Computed values

Compound, System, Theory, Electron affinity [eV]
molybdenum(IV) selenide, "ultrathin sheet, +1% uniaxial strain along the shortest lattice vector", GGA-PBEsol, 3.83